Al2B4AsP5 (Cm, no. 8) was studied in DFT-PBEsol (remark: doubtful: it relaxed to a cell whose proportions differ from the given one's by over 8%), where its energy of mixing ΔE_mix (reference states: AlB2As3 and AlB2P3, both in space group P3m1) equals 0.697 meV per atom.